Within HSE06, CoGe (P6/mmm) is found to have a lowest optical-branch frequency at the BZ center (negative for an imaginary mode) of -54.60 cm⁻¹.